Simulation summary

DFT (r2SCAN) gives Si: silicon with 1 C and 2 Si added, in charge state +2, structure f5d9a2 an energy from the start of -3.74 eV.